DFT results

Within r2SCAN meta-GGA, triclinic Ir₄P₅N₃ (space group P1) (remark: doubtful: the gap is so narrow that the bands may be inverted) is found to have an electron effective mass of 1.33 m_e. Within r2SCAN meta-GGA, a two-dimensional structure of rhombohedral MnC₂O₆ (space group R3̄) (1-layer-thick film) (remark: doubtful) is found to have an electron effective mass of 6.04 m_e.